First-principles data

When a vacant fluorine site (VF) in K2AlF5·H2O (Cmcm) (Wyck. 8e, frac. coords [0.2, 0, 0]) is calculated with HSE06, the E(+1/0) - E_VBM is 6.48 eV, the E_CBM - E(+1/0) is 1.87 eV, the E(0/-1) - E_VBM is 7.38 eV and the E_CBM - E(0/-1) is 0.98 eV.
When a (010)-oriented surface of Pd5Ge (C2/m) (top layer Pd5Ge, then Pd5Ge) is calculated with r2SCAN, the work function Φ is 4.92 eV.
When lithium diffusing interstitially in bixbyite Y2O3 (q=+1) is calculated with RPA+ on r2SCAN's orbitals (remark: this method missed its lab check), the E_mig for diffusion in three dimensions is 0.80 eV.
We ran HSE06 on Zn vacancy in KZn2(BO3)Cl2 (R32) (remark: further charges may be stable) and found that its E(0/-2) - E_VBM is 2.20 eV and its E_CBM - E(0/-2) is 3.39 eV.
When a tantalum–scandium defect pair (TaHf–ScHf) in ordered Hf0.5Zr0.5O2 (Pc) (ordered alloy phase) is calculated with r2SCAN, the metastable E(-1/-2) - E_VBM is 4.36 eV and the metastable E(-2/-3) - E_VBM is 4.50 eV.
When a vacant gallium site (VGa) in ordered GaSb0.5P0.5 (I-42d) (under the most favorable growth conditions for the defect) is calculated with r2SCAN with HSE06 band edges, the E_f(q = +1, E_F = E_VBM) is 2.42 eV, the E_f(q = 0, E_F = E_VBM) is 3.11 eV, the E_f(q = -1, E_F = E_VBM) is 3.22 eV, the E_f(q = -2, E_F = E_VBM) is 3.82 eV and the E_f(q = -3, E_F = E_VBM) is 4.57 eV.
We ran HSE06 on a (111)-oriented surface of vacancy-ordered double perovskite PtCs2Cl6 (top layer Cs, then 3 Cl, from the bulk band edges) and found that its E_vac − E_CBM is 4.16 eV.
When a fluorine substitutional on oxygen (F_O) in VZn2BiO6 (P-1) (2i site at (0.36, 0.19, 0.49), under the growth conditions most favorable for the defect) is calculated with r2SCAN with HSE06 band edges (remark: further charges may be stable), the energy of defect formation with the Fermi level at the gap centre is -0.11 eV.
When a configurationally random alloy of InP0.933N0.067 (P63mc) is calculated with HSE06, the computed band gap including spin-orbit coupling is 1.02 eV and the computed band-gap bowing is 6.27 eV.
When a (100)-oriented surface of CdSr2As2 (Cmc21) (top layer CdSr2As2, then CdSr2As2) is calculated with r2SCAN+rVV10, the surface energy σ is 1.07 J m-2.
When a vacant oxygen site (VO) in NbSbO4 (Pna21) (position 4a, x/a = 0.08, y/b = 0.7, z/c = 0.44) is calculated with r2SCAN with HSE06 band edges (remark: further charges may be stable), the E(+2/0) - E_VBM is 2.95 eV and the E_CBM - E(+2/0) is 0.78 eV.
When the (0001) surface of TiMo2Se4S2 (P3m1) (ending in Se over Mo, Se, Se, Mo, Se and S) is calculated with r2SCAN+rVV10, the work function Φ is 5.17 eV.
When the (31-2) surface of AsSe2 (C2/m) (ending in Se over Se and Se) is calculated with r2SCAN+rVV10, the surface energy σ is 0.25 J m-2.
When a (111)-oriented surface of Co4MgSc (F-43m) (top layer Mg, then 3 Co) is calculated with r2SCAN, the work function Φ is 3.14 eV.
When Mg on Na's site in Na4MgTeO6 (C2) (site 2b at 0 0.16 0.5) is calculated with r2SCAN with HSE06 band edges (remark: further charges may be stable), the number of unpaired electrons (q = +1) is 0.00 and the number of unpaired electrons (q = 0) is 1.
When Mg on Hf's site in HfO2 (Pca21) is calculated with PBE0, the metastable E(-1/-2) - E_VBM is 1.49 eV.